DFT results

6-cation-layer rutile (P42/mnm) TiO₂(110) slab in vacuum, 2×1 lateral cell (38 Å²), no adsorbates, 2 substitutional Gd at Ti sites and 1 V_O, dopants in the subsurface cation layer / LDA on r2SCAN+rVV10 geometries (remark: not checked against measurements) / solution energy (taking up bixbyite Gd2O3 and giving off rutile TiO2) 0.491 eV per Gd / vacuum-level step change ΔΔE_vac (doped minus undoped, dopant side minus opposite side) 0.30 eV